At the MACE-MPA-0 (machine-learned potential) level, CdZrSi2O7 (space group C2) (uniaxial ε_[100] = -4.5%, ε⊥ = 0) shows an energy relative to the unstrained cell of 19.15 meV/atom and a uniaxial stress, positive in tension of -11.16 GPa. According to LDA (VWN), SrGeS2 (space group P4/mmm) has a hole mass (harmonic mean over directions) of 0.123 m_e.